{"formula": "MgMn2Te4", "sg": "I41/amd", "xc": "HSE06 hybrid DFT", "density of states within about 0.4 eV of the Fermi level [states/eV per atom]": 0.323, "spin polarisation near the Fermi level [%]": 96.81, "largest spin moment on one atom [μB]": 4.438}
{"formula": "Ca2Pt3Sb", "sg": "R-3m", "case": "neutral antisite Sb on the Pt sublattice (SbPt), supercell of 24 atoms", "xc": "MS1", "density of states within about 0.4 eV of the Fermi level [states/eV per atom]": 0.384}
{"formula": "ScNi3PtAu", "sg": "R3m", "xc": "DFT-LDA", "density of states within about 0.4 eV of the Fermi level [states/eV per atom]": 0.999}
{"formula": "Ag4SnBi", "sg": "F-43m", "case": "neutral Ag vacancy, 24-atom cell", "xc": "DFT-LDA", "density of states within about 0.4 eV of the Fermi level [states/eV per atom]": 0.359}
{"formula": "Rb2AcOsO6", "sg": "Fm-3m", "case": "Ba substituting for Rb, 1 in 8", "xc": "r2SCAN+SOC", "density of states within about 0.4 eV of the Fermi level [states/eV per atom]": 0.459}
{"formula": "MnFe2Pt2Ni5", "sg": "P4/mmm", "case": "Au substituting for Ni (next to 4 Fe, 4 Ni and 4 Pt), 20% Au", "xc": "r2SCAN meta-GGA", "density of states within about 0.4 eV of the Fermi level [states/eV per atom]": 0.868, "spin polarisation near the Fermi level [%]": -51.99, "net spin moment of the cell [μB]": 13.34, "largest spin moment on one atom [μB]": 3.780}
{"formula": "Mg6RhIn2", "sg": "P31m", "xc": "HSE06 hybrid DFT", "remark": "doubtful", "density of states within about 0.4 eV of the Fermi level [states/eV per atom]": 0.321}
{"formula": "A15 V3Pd", "sg": "Pm-3n", "xc": "r2SCAN-L", "density of states within about 0.4 eV of the Fermi level [states/eV per atom]": 1.348}